First-principles data

| Formula | Symmetry | System | Theory | Remark | Result |
|---|---|---|---|---|---|
| Li2PtAs | F-43m | - | r2SCAN+rVV10 | - | volume per atom 13.5 Å³/atom |
| Ca4GeN4 | P-43n | - | DFT-r2SCAN | - | ρ 3.66 g/cm3; signed distance to the hull of all other phases (positive above) 54 meV atom⁻¹; cohesive energy of the solid 4.42 eV per atom |
| InSnF7 | P-1 | - | r2SCAN+rVV10 | - | calculated E_g 3.80 eV |
| vanadium oxytrifluoride (11-1) | Cc | - | r2SCAN+rVV10 | may be polar | surface energy 0.31 J/m^2 |
| ZnTe with 11% ZnSe, doped with 10^17.62 cm⁻³ P, grown at 1000 °C with anion share 0.27 | - | - | VASP (PBEsol) | - | log₁₀(p/cm⁻³) 18.35; acceptor binding energy 0.0515 eV; log₁₀ of the solubility C_sol in cm⁻³ 20.22; supersaturation in energy terms -1.08 eV |
| Ac3Mg3Ni2Ag (10-10) | P-62m | no spin | DFT-r2SCAN | - | E_vac − E_F 2.53 eV |
| O-bridged dimer structure H3CO–Si(O)(O)–O–Si–OH | - | - | DFT-PBE | - | strain and crowding energy E_strain+crowding -0.05 eV per dimer; E_ion 4.23 eV |
| NaTl2ScF6 | Fm-3m | - | r2SCAN+rVV10 | - | self-trapped hole (STH) binding energy 1.25 eV; STH level depth 3.24 eV; hole polaron hopping barrier 0.57 eV |
| TaAsS2 | R-3m | - | r2SCAN+rVV10 | the magnetic order is undecided | site magnetic moment (max.) 0.29 μB; magnetization 0.09 T; magnitude of the spin polarization at the Fermi level 57 %; energy advantage of parallel spin alignment over the best alternative arrangement 1 meV per magnetic atom |
| KVTeO5 | P2_1/c | - | DFT-r2SCAN | - | total magnetic moment per atom 0.00 μB/atom |
| Ag3NbS4 | I-42m | - | DFT-r2SCAN | - | ρ 4.82 g/cm3; signed distance to the hull of all other phases (positive above) 18 meV atom⁻¹; cohesive energy of the solid 3.90 eV per atom |
| HfO2: polar orthorhombic HfO2 with 3 O removed, in charge state +2, structure 3a58ff | - | - | Our DFT code (PBEsol) | - | E − E_initial 0.22 eV |
| Sr2BiGaO6 | P2_1/c | - | DFT-r2SCAN | - | volume per atom 13.0 Å³/atom |
| SnS with Na impurities at 10^18.41 cm⁻³, grown at 500 °C under conditions corresponding to 1 on a scale from anion-poor (0) to anion-rich (1) | - | - | VASP (PBEsol with hybrid band edges) | - | log₁₀(p/cm⁻³) 19.31; common logarithm of the compensating charge per cubic centimetre 12.4; supersaturation in energy terms -0.469 eV |
| Pb3Mg4TiO12 | R3 | - | DFT-r2SCAN | - | total magnetic moment per atom 0.00 μB/atom |
| Lu2HfO5 | Imm2 | - | DFT-r2SCAN | - | ε(0) 14.5 |
| Li2RaBaH6 | P63/mmc | - | DFT-HSE06 | - | calculated minimum vertical gap between the valence and conduction bands 4.07 eV |
| Ba2ZnAsN (101) | P4/mmm | - | r2SCAN+rVV10 | - | ionization potential (IP) 2.35 eV |
| SiGeO4 in the ITW zeolite structure with 1 –CF2– links | - | - | r2SCAN-D4 | - | ρ 2.63 g/cm3 |
| Rb2ScAlGe2 | P-4m2 | - | DFT-r2SCAN | - | ΔE_f -0.43 eV per atom |
| U2RhC2 | I4/mmm | - | DFT-r2SCAN | - | ΔE_f -0.43 eV per atom |
| BiHgO2Cl (0001) | R-3m | - | r2SCAN+rVV10 | - | ionization potential (semilocal DFT) 7.91 eV; χ (semilocal DFT) 5.63 eV |
| Cs2SnO2 | P21/c | (10-1) surface | r2SCAN+rVV10 | - | surface energy 0.28 J/m^2 |
| NaInSe2 | R-3m | - | r2SCAN+rVV10 | - | ρ 5.19 g/cm3; signed distance to the hull of all other phases (positive above) -63 meV atom⁻¹; cohesive energy of the solid 3.31 eV per atom |